Computed values

Formula & Functional & Formation energy [eV per atom] \\
\hline
palmierite-type Ba$_3$Nb$_2$O$_8$ & PBEsol & -2.96 \\